Sr9YAg4Zn2 [P1], close pair | PBEsol (remark: doubtful: the reference from which the result counts may be unsound) | E_int of the pair (< 0 for attraction) -0.278 eV
ordered Hg0.5Zn0.5Se0.5Te0.5 [P3m1, no. 156], neutral Zn vacancy (next to 3 Se and 1 Te), pure-element reservoirs, 32-atom supercell | MACE-MPA-0+D3(BJ) (machine-learned potential) | energy of formation 1.77 eV
titanium monoantimonide [P2_13, no. 198] | PBEsol+DMFT | largest long-lived d-shell local moment in the paramagnetic state 0.131 μB | highest instantaneous on-site magnetic moment of the d electrons 1.674 μB | QP mass enhancement 1.199
Rh2La3 [R-3, no. 148], substitutional Zr on the La site (4-fold site), substitution level 1/18 | r2SCAN | lattice parameter a 8.947 Å | lattice parameter c 16.93 Å | mean distance between the dopant and its 4 nearest neighbours 2.778 Å | relative change in mean atomic volume -1.474 %
Ir3RuO8 [R-3, no. 148] | PBEsol+DMFT | largest long-lived d-shell local moment in the paramagnetic state 0.397 μB | highest instantaneous on-site magnetic moment of the d electrons 1.508 μB
germanium telluride, neutral Te vacancy in a sheet, Ge-rich environment, 36 atoms per supercell | r2SCAN | energy of formation 2.00 eV
(1 0 1)-oriented RuK2Cl4Br2 surface [I4/mmm, no. 139], 11.4 Å thick | vdW-DF-C09 (remark: doubtful: it includes the strain energy of another functional's geometry) | specific surface energy 0.24 J m-2
(1 1 0)-oriented PdBi2 surface [Fm-3m, no. 225], 14.3 Å thick | LDA (remark: doubtful) | electronic density of states near the Fermi level (within about 0.2 eV) 0.543 states/eV per atom
AlCu5Ni6 [Immm, no. 71] | PBEsol (remark: without LO-TO splitting) | highest Γ-point phonon frequency 337 cm-1
(1 1 0)-oriented Ru2NbZr surface [Fm-3m, no. 225], 4.5 Å thick | r2SCAN | electronic density of states near the Fermi level (within about 0.2 eV) 0.812 states/eV per atom
AlZnAg2F7 [Imma, no. 74], substitutional Cd on the Ag site (8-fold site), substitution level 1/8 | HSE06 | computed largest eigenvalue gap in the neighborhood of the Fermi level 3.308 eV | computed E_LUMO − E_HOMO 0.000 eV
(1 0 1)-oriented Al5PdCo4 surface [P4/mmm, no. 123], 8.3 Å thick | r2SCAN+rVV10 | net magnetic moment μ 0.34 Bohr magnetons per atom
Hf2MnIr [Fm-3m], neutral Mn vacancy, 32-atom cell | PBEsol | electronic density of states near the Fermi level (within about 0.4 eV) 0.366 states/eV per atom
Ir2Ta2La [I4/mmm, no. 139], substitutional Ni on the Ir site, 5.56% Ni substitution | HSE06 | electronic density of states near the Fermi level (within about 0.4 eV) 0.508 states/eV per atom
PdTe2 [P-3m1], B substituting for Te, 1 in 18 | PBEsol | substitutional energy 2.99 eV
ordered Hf0.5Zr0.5O2 [I4_1/amd, no. 141] | MS2 | computed E_gap 3.82 eV
Mo4WSi3 [I4/mcm, no. 140] | PBEsol | bulk modulus K 262 GPa
RuSeTe [P2_13, no. 198], neutral Te vacancy, 24 atoms per supercell | DD-RSH-CAM | computed largest eigenvalue gap in the neighborhood of the Fermi level 0.774 eV | computed E_LUMO − E_HOMO 0.774 eV
Mg2CdZnTe4 [R3m] | r2SCAN | harmonic mean of the directional hole effective masses 0.343 m₀
Ag5IrSc6 [C2/m, no. 12] | r2SCAN | electronic density of states near the Fermi level (within about 0.4 eV) 0.725 states/eV per atom
ordered Mg0.25Cd0.5Zn0.25S0.75Te0.25 [Pm, no. 6] | r2SCAN | V/N 25.4 Å^3/atom
InCuNi2 [I-4m2, no. 119] | HSE06 | computed E_gap 0.00 eV
delta′-Ti2N [I41/amd], (101) surface, 11.2 Å film | r2SCAN+rVV10 (remark: doubtful: it includes the strain energy of another functional's geometry) | specific surface energy 2.86 J m-2
ordered Mo0.25W0.75 [Fm-3m, no. 225] | EAM (force field) | V/N 15.9 Å^3/atom
(1 1 0)-oriented CrMo4 surface [I4/m, no. 87], 9.7 Å thick | r2SCAN | specific surface energy 3.33 J m-2
(11-20)-oriented InKO2 surface [P6_3/mmc, no. 194], 5.0 Å thick | HISS | computed Eg^dir 3.934 eV
chalcopyrite zinc germanium phosphide [I-42d, no. 122], substitutional Co on the Ge site, substitution level 1/8 | r2SCAN | lattice parameter a 5.436 Å | lattice parameter c 10.61 Å | mean distance between the dopant and its 4 nearest neighbours 2.187 Å | relative change in mean atomic volume -1.516 %
Rh5Sc2B2Si [P4/mbm, no. 127], substitutional Ge on the Si site, substitution level 1/4 | r2SCAN+SOC | electronic density of states near the Fermi level (within about 0.4 eV) 0.250 states/eV per atom
(10-10)-oriented Pd2IrMg6 surface [P-3m1, no. 164], 7.9 Å thick | SCAN+rVV10 (remark: doubtful) | electronic density of states near the Fermi level (within about 0.2 eV) 0.394 states/eV per atom
MgYAuCu [F-43m], (110) surface, 9.5 Å film | mBEEF (remark: doubtful: it includes the strain energy of another functional's geometry) | specific surface energy 1.03 J m-2
GaBa3O5 [I4/mcm, no. 140], neutral Ga vacancy, 36 atoms per supercell | HSE06 | electronic density of states near the Fermi level (within about 0.4 eV) 0.466 states/eV per atom
strontium orthostannate [Cmce, no. 64], substitutional Na on the Sr site, substitution level 1/8 | r2SCAN | net spin magnetization integrated over the cell 1 μB | largest single-site spin moment (m_max) 0.354 μB